First-principles data

Within r2SCAN, niobium(III) oxide (C2/c) is found to have a 46 component of the elastic stiffness tensor in Voigt notation of 20.8 GPa.
Bi3InS6 (Cmc21) was studied in r2SCAN+rVV10, where its average Bader volume per Bi atom equals 21.9 Å^3, its average Bader volume per In atom equals 19.3 Å^3 and its average Bader volume per S atom equals 27.8 Å^3.
SrPdZnSb2 (P4/nmm) was studied in r2SCAN, where its interband ε2 at 0.5 eV equals 32, its interband ε2 at 0.75 eV equals 16, its interband ε2 at 1 eV equals 11, its interband ε2 at 1.25 eV equals 8.4, its interband ε2 at 1.5 eV equals 10 and its interband ε2 at 2 eV equals 11.
Within r2SCAN, PdAuZnGa (F-43m) is found to have a real part of the relative permittivity at 633 nm of -6.9 and an imaginary part of the relative permittivity at 633 nm of 3.2.
Within r2SCAN+rVV10, C6H2Ag2N2O4 (P43) is found to have a me* in the ab plane of 7.8 m0 and a c-axis electron effective mass of 5.7 m0.
Within r2SCAN, ordered Hf0.5Zr1.5Sb (P-4m2) is found to have a density of electronic states at εF of 0.59 per eV per atom.
La3Rh2Sn7 (Cmmm) was studied in r2SCAN, where its distance between the nearest rhodium and tin atoms equals 2.58 Å and its distance between the nearest lanthanum and tin atoms equals 3.30 Å.
Within r2SCAN, MgMn6As4 (P-6m2) is found to have a volume per atom of 16 Å3/atom.
Within r2SCAN, YCu5Al (Pnma) is found to have a calculated bandgap energy of 0.0 eV.
YSc2N (R-3m) was studied in r2SCAN, where its real part of the relative permittivity at 633 nm equals -3.4 and its imaginary part of the relative permittivity at 633 nm equals 11.
La2ZnGa (P4/mmm) was studied in r2SCAN, where its occupation n_5d per La atom equals 2.4, its occupied La 5d band centre relative to EF equals -1.70 eV, its occupation n_4f per La atom equals 0.2, its occupied La 4f band centre relative to EF equals -0.93 eV, its occupation n_3d per Zn atom equals 9.9 and its occupied Zn 3d band centre relative to EF equals -7.21 eV.
Sr2CaLaPt (P4/mmm) was studied in r2SCAN, where its volume per atom equals 42 Å3/atom.
Within r2SCAN, DyMn6Sn6 (P6/mmm) is found to have an occupation n_5p per Sn atom of 3.0 and an occupied Sn 5p band centre relative to EF of -3.24 eV.
Within r2SCAN+rVV10, the 121Sb Mössbauer spectrum of C18H15Cl3PSb (P-1) is found to have an isomer shift (IS) at the Sb site relative to InSb of -6.57 mm/s, a nuclear quadrupole coupling constant of antimony of 7.21 mm/s, a Sb-site Vzz of -16.4 ×10²¹ V/m² and a Sb quadrupolar asymmetry parameter ηQ of 0.52.
C13H10FNO (P-1) was studied in r2SCAN+rVV10, where its average Bader volume per C atom equals 10.0 Å^3, its average Bader volume per H atom equals 5.7 Å^3, its average Bader volume per O atom equals 17.9 Å^3, its average Bader volume per N atom equals 13.7 Å^3 and its average Bader volume per F atom equals 15.6 Å^3.
Zn3Ga3Sn (P63/mmc) was studied in r2SCAN, where its average Bader volume per Zn atom equals 16.1 Å^3, its average Bader volume per Ga atom equals 18.8 Å^3 and its average Bader volume per Sn atom equals 24.6 Å^3.
YPb2 (Cmcm) was studied in r2SCAN, where its σ_abs/V for a small spherical nanoparticle in water at λ = 400–700 nm equals 17 μm²/μm³ and its σ_abs/V for a small spherical nanoparticle in water at λ = 700–1350 nm equals 4.5 μm²/μm³.
Zr6PtP2 (P-62m) was studied in r2SCAN, where its bulk modulus B equals 139 GPa.
IrPt5Zn6 (P2/m) was studied in r2SCAN, where its mean Bader effective charge QB of Ir equals -0.66 e, its mean Bader effective charge QB of Pt equals -0.66 e and its mean Bader effective charge QB of Zn equals 0.66 e.
Fe7Se8 (P3121) was studied in r2SCAN, where its occupation n_3d per Fe atom equals 6.4, its mean energy of the filled iron 3d states measured from the valence band edge equals -3.50 eV, its occupation n_4p per Se atom equals 4.8 and its mean energy of the filled selenium 4p states measured from the valence band edge equals -3.66 eV.
Within r2SCAN+rVV10, zinc dicyanamide (Pnma) is found to have a band gap pressure coefficient of -97.3 meV/GPa, a calculated hydrostatic deformation potential of the gap (dE_g/dlnV) of 1.47 eV, a calculated dE_g^dir/d ln V of 2.00 eV and a hydrostatic bulk modulus of 15.1 GPa.
Within r2SCAN, Cs2RbGa9 (I-4m2) is found to have an occupation n_5p per Cs atom of 5.9, a mean energy of the filled cesium 5p states measured from the valence band edge of -9.93 eV, an occupation n_4p per Rb atom of 6.0, a mean energy of the filled rubidium 4p states measured from the valence band edge of -12.85 eV, an occupation n_4s per Ga atom of 1.1 and a mean energy of the filled gallium 4s states measured from the valence band edge of -6.12 eV.
Within r2SCAN+rVV10, Cs2AlCl5 (P21/c) is found to have a distance to the convex hull of 28 meV per atom, an energy of cohesion of 3.65 eV per atom and a density of 2.93 g/cm3.
MnPt14Ga (Amm2) was studied in r2SCAN, where its density of electronic states at εF equals 0.93 per eV per atom.
Within r2SCAN, La3MgSn12 (P4/mmm) is found to have a σ_abs/V for a small spherical nanoparticle in water at λ = 400–700 nm of 12 μm²/μm³ and a σ_abs/V for a small spherical nanoparticle in water at λ = 700–1350 nm of 2.1 μm²/μm³.
Within r2SCAN+rVV10, K2LiPa3S8 (Cm) is found to have a calculated insulating-spin bandgap of 2.64 eV.
YbAuGaAl2 (I4mm) was studied in r2SCAN, where its unscreened free-electron (Drude) plasma energy equals 4.47 eV, its lowest of the three principal unscreened plasma energies equals 4.40 eV, its energy of the lowest-lying plasmon equals 13.79 eV, its αs (opaque sample) equals 41 %, its VLT (10 nm film) equals 19 % and its hyperbolic window width equals 0.00 eV.
BaLaCuTeSe2 (Cmcm) was studied in r2SCAN+rVV10, where its mean energy of the filled copper 3d states measured from the valence band edge equals -1.80 eV, its occupation n_5s per Te atom equals 1.7, its mean energy of the filled tellurium 5s states measured from the valence band edge equals -10.69 eV, its occupation n_5p per Te atom equals 4.9, its mean energy of the filled tellurium 5p states measured from the valence band edge equals -2.36 eV and its occupation n_4p per Se atom equals 5.0.
Zr3Pd (Pm-3n) was studied in r2SCAN, where its reflectance (λ = 450 nm) equals 61 %, its reflectance (λ = 550 nm) equals 71 %, its reflectance (λ = 633 nm) equals 66 % and its reflectance (λ = 650 nm) equals 67 %.
manganese(II) bromide (R-3m) was studied in r2SCAN+U+rVV10, where its largest magnetic moment from the spin density integrated over an atomic sphere equals 4.57 μB. In experiments on MnBr2 (trigonal, P-3m1), the ordered moment is 5 μB (for Mn, 1.35 K).
Within r2SCAN, PdAg2Au (F-43m) is found to have a real part of the relative permittivity at 633 nm of -6.8 and an imaginary part of the relative permittivity at 633 nm of 11.
Rb2VTe2S (P-1) was studied in r2SCAN+rVV10, where its occupation n_4p per Rb atom equals 6.0, its mean energy of the filled rubidium 4p states measured from the valence band edge equals -11.08 eV, its occupation n_3d per V atom equals 3.8, its mean energy of the filled vanadium 3d states measured from the valence band edge equals -1.95 eV, its occupation n_5s per Te atom equals 1.8 and its mean energy of the filled tellurium 5s states measured from the valence band edge equals -10.06 eV.